Calculated properties

| Formula | Symmetry | Case | Functional | Remark | Result |
|---|---|---|---|---|---|
| Ta₂C | P-3m1, trigonal | Zn in solid solution, rich limits set by the pure elements or spontaneous vacancies, ignoring other compounds | optB86b-vdW on r2SCAN geometries | not checked against measurements | equilibrium activation energy for diffusion by the interstitial mechanism, relative to its most stable site (Ta-rich limit) 5.17 eV; equilibrium activation energy for diffusion by the interstitial mechanism, relative to its most stable site (C-rich limit) 6.16 eV |
| Hf(NH₃)Cl₃(a) → Hf(NH₂)Cl₃(a) + H(a) on HfN(100)-Hf/N | - | - | harmonic transition-state theory on rev-vdW-DF2 | this method missed its lab check on barriers; the barrier may be too low, as DFT didn't follow the whole path | base-10 logarithm of the forward reaction rate constant in s⁻¹ at 200 °C 10.8; base-10 logarithm of the forward reaction rate constant in s⁻¹ at 300 °C 11.0; base-10 logarithm of the forward reaction rate constant in s⁻¹ at 400 °C 11.2; base-10 logarithm of the per-site reverse rate constant in s⁻¹ at 300 °C and unit coverages -3.7 |
| h-BN-like ZnO with 4.17% Zr and 4.17% compensating vacancies on the cation sublattice, constrained to be planar | - | stress-free, one quasi-random Zn44Zr2O48 cell | r2SCAN+rVV10 | - | cell volume divided by the number of cation sites 22.63 Å3; c/a 1.301 |
| amorphous InGaZnO_x (In/Ga/Zn molar ratio 1/2/1) | - | O atom (bonded to 1 In, 1 Ga and 2 Zn; 3.27 Å from the defect) at interstitial H (charge +1; as a hydroxyl; nearest metals Ga at 2.5 Å, Ga at 2.5 Å, Zn at 2.9 Å, In at 3.0 Å and In at 4.0 Å) | r2SCAN | such values missed their lab check; a learned potential made the glass; includes a lasting rearrangement of the glass | NQCC C_Q for ¹⁷O 1.35 MHz; quadrupolar asymmetry 0.18 |
| SiH2I adsorbed on Si-terminated TaSi2(10-12) precovered with 7.9 Br per nm² | - | 1.53 nm² cell | r2SCAN+rVV10//rev-vdW-DF2 | the same calculation in rev-vdW-DF2 missed its lab check on clean surfaces; the surface itself rearranges; the layer rearranges into a higher form than its reference, and a lower one may exist; an adsorbed state may be short-lived; the layer has a lower arrangement that the search missed; may include a further rebuilding of the surface | ΔE_f (vs. SiH₄(g), HI(g), H₂(g)) -0.56 eV; change in adsorption energy relative to the clean surface (positive = weaker binding) 1.31 eV |
| hydroxylated m-HfO₂(-111) surface (OH coverage: 2.3 nm⁻² terminal, 2.3 nm⁻² bridging) | - | band of the Hf-O stretch of OH bonded to two Hf (mixed with the bend of OH bonded to two Hf; one mode per cell) at the reacting site after the step O-H* + O-Hf(OH)3* → (O)2Hf(OH)2* + H2O (earlier: HfCl4 binds at O-H and loses Cl as HCl, then H2O replaces the grafted group's Cl with OH, releasing HCl (three times)), 1.3 nm² cell | PBEsol | the product may have lower forms | average length of the stretching bonds 2.033 Å |
| sphalerite-type AlN with Be and Si occupying 4.17% and 4.17% of the cation sublattice, respectively | - | stress-free, one quasi-random Al44Be2Si2N48 cell | PBEsol | not checked against measurements | a lattice parameter 4.353 Å |
| YF3(010) | - | ligand transfer F* + AlCl(CH3)2 → Cl* + AlF(CH3)2, which hands Cl to a top Y atom (originally bonded to 8 F), 1.66 nm² cell | RPBE//r2SCAN+rVV10 | r2SCAN+rVV10 missed its lab check on barriers; a higher saddle may lie on the way; a lower path may exist | E_a from the adsorbed state 0.48 eV; ΔE_TS (relative to the separated reactants) 0.18 eV; E_TS − E_products(ads) 0.69 eV; max_(i<j) (E_j − E_i) along the reaction path, including desorption 0.61 eV |
| amorphous In-Ga mixed oxide with a molar In-to-Ga ratio of 1:5 | - | O atom (bonded to 1 In and 2 Ga; 1.70 Å from the defect) at interstitial H (charge -1; as a hydroxyl; nearest metals Ga at 2.4 Å, In at 2.6 Å, Ga at 2.6 Å, Ga at 2.9 Å and In at 3.2 Å) | LAK on r2SCAN geometries | such values missed their lab check; a learned potential made the glass; metals trap two of the electrons, and in HSE06 such forms are almost never as stable as charge +1; includes a lasting rearrangement of the glass | NQCC C_Q for ¹⁷O 4.25 MHz |
| pristine Ni(111) | - | ordered monolayer of the alkyne C8H6 (R-C≡CH → RCC* + ½ H2, R = phenyl), 3.21 molecules per nm², 1 per cell | rev-vdW-DF2 | - | mean molecule–substrate bond count 6 per molecule; mean d(C_mol–Ni_surf) 1.99 Å |
| the reaction Rh(EtCp)(CO)2* → Rh(EtCp)(CO)* + CO* on Rh(111) precovered with 10.2 H per nm² | - | 1.57 nm² cell | optB88-vdW//rev-vdW-DF2 | the same calculation in rev-vdW-DF2 missed its lab check on clean surfaces' barriers | reaction barrier measured from the adsorbed reactant 0.00 eV; energy of the activated complex relative to the reactant in the gas phase -3.14 eV; change in transition-state energy from the clean surface, with both energies relative to the gas 0.24 eV |
| w-AlN | - | Os_Al, charge 0, spin 1/2, about Cs symmetry, nucleus: Os with 4 N at 2.00 to 2.14 Å, part of the defect and with the most spin | DD-PBE0 on HSE06 geometries | transition-metal guests' couplings missed their lab check; much of the isotropic part may be the PAW potential's error; the PAW potential made test molecules' isotropic parts too large; the orbital term is left out, and may be large; the isotropic part lacks core polarization | isotropic part of the ¹⁸⁹Os hyperfine tensor -172 MHz |
| a-SiOₓ (x = 1.75, Si₄₀O₇₀ model) | - | reaction Si-O + H2 → Si-H + H-O of one molecule with one Si-O bond, at one 1.63 Å bond picked for a low product, with the attacked Si bonded to 4 O, and the leaving O to 2 Si at an angle of 139° to the bond | r2SCAN+rVV10 | not checked against measurements; the glass is a bond-switching model | E(pre-reaction complex) − E(empty glass) − E(free molecule) -0.10 eV |
| HfZrO₄ | Pc, monoclinic | Al_Zr–Hᵢ, polar orthorhombic phase, Hf and Zr in alternate (001) planes, charge -1, spin 1/2, about C1 symmetry, nucleus: O with 1 H at 0.98 Å, 1 Al at 1.94 Å, 1 Zr at 2.39 Å and 1 Hf at 2.40 Å, 2.39 Å from the atom with the most spin | HSE06 | this charge is never the stable one | principal component of A(¹⁷O) with the smallest absolute value -22.0 MHz; intermediate-magnitude principal value of the ¹⁷O hyperfine tensor -22.3 MHz; principal component of A(¹⁷O) with the largest absolute value -24.3 MHz; core-polarization contribution to the ¹⁷O isotropic hyperfine coupling constant -0.52 MHz |
| reaction NiCp(NO)* → Ni(NO)* + (Cp)* on Ni-terminated δ-Ni2Si(100) (axes b < a < c) precovered with 3.8 Cl per nm² | - | 1.05 nm² cell | harmonic transition-state theory on RPBE//rev-vdW-DF2 | the layer rearranges into a higher form than its reference, and a lower one may exist; an adsorbate's ring lies on the surface, and has nearly left its metal; the barrier may be too high, as the path starts above the reactants' lowest state; may be too fast, as any rise to the separated fragments isn't counted | base-10 logarithm of the forward reaction rate constant in s⁻¹ at 200 °C 2.8; base-10 logarithm of the forward reaction rate constant in s⁻¹ at 300 °C 4.8; base-10 logarithm of the forward reaction rate constant in s⁻¹ at 400 °C 6.1 |
| Re impurity diffusion in bulk bcc-Mo | - | - | RPBE | the same calculation in r2SCAN missed its lab check | substitutional Re energy relative to the most stable Re site there 0.00 eV; relative energy of the substitutional Re–vacancy pair on Mo sites, referenced to the most stable Re state there 2.60 eV |
| RuSi | Pm-3m, cubic | antimony diffusing by the vacancy mechanism, on Si's site, paired with a vacancy of Si | optB86b-vdW on r2SCAN geometries | not checked against measurements; activation energies built on it missed their lab check | barrier to long-range 3D migration 2.57 eV; E_saddle,max (solute hops) − E_min (solute–vacancy pair) 2.57 eV |
| Ge(111) surface with each topmost Ge atom bonded to one H atom | - | etch step (*Ge)SiH2(OH) + HF(g) → *GeH + SiH2F(OH)(g) (HF breaking the last Si-Ge back bond), 1.25 nm² cell | RPBE//r2SCAN+rVV10 | r2SCAN+rVV10 missed its lab check on barriers | E_a (from the adsorbed state) 1.57 eV; ΔE_TS vs. isolated reactants 1.38 eV; transition-state energy relative to the adsorbed products 2.40 eV |
| wurtzite AlN(0001) thin-film capacitor with its top and bottom Pt(111) electrodes shorted together | - | 8 cation planes thick, fcc Pt strained to fit the film, abrupt single-domain model, with 1 N removed and 1 O added for each outermost cation at its top interface, polarized away from the top interface | PBEsol on r2SCAN+rVV10 geometries | the same calculation in HSE06 missed its lab check; an electrode reconstructed | electron SBH at the interface on the tail side of the polarization vector 2.36 eV; conduction-band offset from the electrode Fermi level (P toward the interface) 2.95 eV; p-type Schottky barrier with polarisation pointing away from the interface 1.88 eV; hole barrier height for polarization directed toward the interface 1.29 eV |
| amorphous InGaZnO_x (In/Ga/Zn molar ratio 3/1/1) | - | O atom (bonded to 4 In at 2.23 to 2.30 Å), defect-free, quenched sample 7 | r2SCAN | such values missed their lab check; a learned potential made the glass | NQCC C_Q for ¹⁷O 2.55 MHz; quadrupolar asymmetry 0.56 |
| MgO | Fm-3m | Al on Mg's site next to a vacancy of Mg, charge -1, atom: Al with 6 O at 1.90 to 2.07 Å, part of the defect | r2SCAN ΔSCF | such values missed their lab check, which had only other elements | Al 2p BE shift referenced to the aluminum-on-magnesium defect with charge +1 -0.85 eV; initial-state component of the Al 2p XPS chemical shift, referenced to aluminum substituting for magnesium in the +1 charge state -0.86 eV; final-state relaxation contribution to the Al 2p BE shift (reference: Al on the Mg sublattice at charge +1) 0.01 eV |
| TaN(100) (cubic, clean, distorted) | - | C atom (bonded to 3 H and Si; one of 3 alike) of intact adsorbed SiHMe3, coverage 0.65 per nm² | r2SCAN ΔSCF on r2SCAN+rVV10 geometries | not checked against measurements; the thin slab distorts; the surface is metastable, as it has a lower form; the slab is probably too thin, so it may be 0.4 eV off; at best metastable, as a reacted form is lower | initial-state part of the C 1s shift (relative to C bonded to 3 H and Si in gaseous SiHMe3, after adding the adsorbate-free surface's work function) 1.01 eV |
| ZrB₂ | P6/mmm, hexagonal | iridium diffusing by the vacancy mechanism, on Zr's site, paired with a vacancy of Zr | optB86b-vdW on r2SCAN geometries | not checked against measurements; activation energies built on it missed their lab check | in-plane migration barrier, (001) plane 4.80 eV; upper bound on the migration barrier for three-dimensional diffusion 7.21 eV; E_saddle,max (solute hops) − E_min (solute–vacancy pair) 2.82 eV |
| monoclinic Ga₂O₃ | - | Ir_Ga, on the Ga site with 6 O neighbours at a mean 2.00 Å, net spin 1 μB at charge +1 and 0 μB at charge 0 | HISS | such values missed their lab check | reorganization energy in charge state +1, from the optimized geometry of charge state 0 0.85 eV; S_HR in charge state +1, from the geometry of charge state 0 14; ħω_eff, charge state q = +1, along the +1/0 configuration coordinate 53 meV; reorganization energy in charge state 0, from the optimized geometry of charge state +1 0.87 eV; S_HR in charge state 0, from the geometry of charge state +1 15; ħω_eff, charge state q = 0, along the +1/0 configuration coordinate 53 meV |
| gaseous InH2(PH3) | - | name: dihydrido(phosphine)indium | G0W0@ωB97X-D3(BJ)//ωB97X-D3(BJ) | not checked against measurements | binding energy of occupied level 7, counted from the highest, with levels of like energy grouped 14.2 eV; binding energy of occupied level 8, counted from the highest, with levels of like energy grouped 14.9 eV; binding energy of occupied level 9, counted from the highest, with levels of like energy grouped 22.1 eV; binding energy of occupied level 10, counted from the highest, with levels of like energy grouped 23.6 eV |
| hexagonal La2O3 | P-3m1 | vanadium (V, which isn't a vacancy) on La's site, charge 0, spin 1, about C3v symmetry, nucleus: O with 1 V at 1.97 Å and 3 La at 2.36 Å, 1.97 Å from the atom with the most spin | HSE06 | - | ¹⁷O A_iso 0.78 MHz; ¹⁷O dipolar hyperfine coupling T (A∥ = a_iso + 2T) 2.74 MHz; quadrupolar coupling constant χ of oxygen-17 -2.42 MHz; η_EFG 0.00; site spin magnetisation (Voronoi-cell integration) 0.050 electrons; spin-up minus spin-down p occupation in the atom's PAW sphere 0.026 electrons |
| Ru | P63/mmc | Cu-S pair (Cu on Ru's site and S on Ru's site), 96-site supercell, 2.99 Å apart, on lattice sites 2.65 Å apart, sharing 2 host neighbours | r2SCAN | - | d_min(S-Ru) 2.37 Å; distance of the sulfur atom from its nominal lattice position 0.48 Å |
| Ir(CO)₃ + CH₃Cl abstraction channel of the gas-phase IrCl(CO)₃ + CH₃ reaction | - | - | CCSD(T)//ωB97X-D3(BJ) | the same calculation in ωB97M-V missed its lab check on transition metals' reaction enthalpies; strong spin-orbit coupling is left out | H(products) − H(reactants) at 298 K 45.0 kJ mol⁻¹ |
| hydroxylated anatase TiO₂(001) surface (4.7 terminal OH/nm²) | - | surface O atom (bonded to Ti, and to Zr of the adsorbate; accepting an H bond from O; 0.1 Å above the adsorbate-free surface's top heavy atom) beside reacted ZrCp(NMe2)3 (turned into C11H24N3Zr (with H from the slab, on O)), coverage 0.78 per nm² | r2SCAN+rVV10 | the real surface's full reconstruction is left out; other products may be lower | d(O–Ti) 1.74 Å; r(O_surf–Zr_ads) 2.33 Å; H···acceptor distance of the hydrogen bond accepted from O 1.65 Å |
| hydroxylated α-Al₂O₃(0001) surface with 15.3 bridging OH groups per nm² | - | band of the C-C stretch of CH bonded to two C and Ru (one mode per cell) at the reacting site after the step O-H* + RuCp2 → O-Ru(C5H5)* + CpH, 1.4 nm² cell | PBEsol | not checked against measurements; the product may have lower forms; rough, from few k-points | in-plane infrared intensity I_x + I_y per cell 7.9 km/mol |
| a-InGaZnO₄ terminated by OH at an areal density of 6.9 nm⁻² | - | band of the O-H stretch of hydrogen-bonded OH bonded to Ga and In (the lower in wavenumber of 2 such; one mode per cell) at the reacting site before the step O-SiH2(NEt2)* + H2O → O-SiH2(OH)* + HNEt2 (earlier: SiH2(NEt2)2 binds at O-H and loses NEt2 as HNEt2), 1.2 nm² cell | r2SCAN+rVV10 | such values missed their lab check in r2SCAN+rVV10; one small patch, and a learned potential made the glass | harmonic vibrational wavenumber ν̃ 3249 1/cm; harmonic wavenumber with deuterium substituted for hydrogen 2371 1/cm |
| α-quartz SiO2(10-10) with 7.6 vicinal silanols per nm² | - | reaction O-H* + Si2Cl6 → O-Si(SiCl3)Cl2* + HCl (first ligand exchange; SiCl3 = trichlorosilyl), 1.31 nm² cell | transition-state theory on HSE06-D3(BJ)//r2SCAN+rVV10 with a ωB97M-V cluster correction | r2SCAN+rVV10 missed its lab check on barriers | base-10 logarithm of the forward reaction rate (s⁻¹ per vacant site) for the gaseous reactant at 1 Torr and 100 °C -1.5; base-10 logarithm of the forward reaction rate (s⁻¹ per vacant site) for the gaseous reactant at 1 Torr and 200 °C -1.3; base-10 logarithm of the forward reaction rate (s⁻¹ per vacant site) for the gaseous reactant at 1 Torr and 300 °C -1.2; base-10 logarithm of the forward reaction rate (s⁻¹ per vacant site) for the gaseous reactant at 1 Torr and 400 °C -1.1; log10 of the first-order rate constant in s⁻¹ for barrier crossing from the adsorbed state at 100 °C 3.0; log10 of the first-order rate constant in s⁻¹ for barrier crossing from the adsorbed state at 200 °C 4.8 |